Computed values

PET-OMAD-S (machine-learned potential) predicts that NbW5Ta2 (I4/mmm) has a formation energy from the elements of -0.06 eV/atom.
GGA-PBEsol gives Na2InAsI6 (R3) a formation energy from the elements of -0.82 eV/atom.
DFT-LDA gives TiAu4 (I4/m) a formation energy from the elements of -0.34 eV/atom.
BEEF-vdW gives ScGeNO2 (Imma) a formation energy from the elements of -1.63 eV/atom.
r2SCAN meta-GGA gives Ti2Se (P6_3/mmc) a formation energy from the elements of -0.82 eV/atom.
r2SCAN meta-GGA gives LuZnGa5 (P4/mmm) a formation energy from the elements of -0.22 eV/atom.
r2SCAN+SOC gives Mg3Zn5S7Se (P3m1) a formation energy from the elements of -1.21 eV/atom.
RPA@r2SCAN gives HfAu2Al (Fm-3m) a formation energy from the elements of -0.47 eV/atom.
PET-MAD-S 1.6 (machine-learned potential) gives Y3Zr3Sb5As (Cm) a formation energy from the elements of -1.13 eV/atom.
LDA+SOC predicts that ZrV3B8 (P6/mmm) (remark: doubtful: it includes the strain energy of another functional's geometry) has a formation energy from the elements of -0.84 eV/atom.
DFT-LDA predicts that Na2CdSiS2Se2 (Fmm2) has a formation energy from the elements of -0.82 eV/atom.
r2SCAN+D3(BJ)-ATM gives RhAsSe (P2_13) a formation energy from the elements of -0.69 eV/atom.